Simulation summary

Li2 N2 Si1 (P42/nmc) was studied in r2SCAN+rVV10, where its formation energy from the elements equals -0.94 eV atom⁻¹.
Within hybrid DFT (HSE06), Ca1 Ge3 Sn2 Te6 (Pm) is found to have a calculated energy gap of 0.82 eV.
Within DFT (r2SCAN), Ge1 O6 Si2 (P21/c) is found to have a formation energy from the elements of -2.59 eV atom⁻¹.
ZnGaSnP3 (Cm) was studied in hybrid DFT (HSE06), where its net magnetic moment μ equals 0.00 μB/atom.
Cl2 Co1 Se2 (P2/m) was studied in HSE06+D3, where its net magnetic moment μ equals 0.05 μB/atom.
Within r2SCAN+rVV10, Ag2ICl (P3m1) is found to have an average volume per atom of 30.2 Å^3/atom.
Within DFT (r2SCAN), tetragonal copper manganese arsenide (P4/nmm) is found to have a crystal density of 7.09 g/cm^3, an energy relative to competing phases of 54 meV per atom, a cohesive energy of 3.57 eV atom⁻¹ and a density of states at the Fermi level of 0.13 per eV per atom.
Within r2SCAN, averaged at 300 K, NbS2Br2 (C2/m) is found to have an average hole effective mass of 2.82 m_e.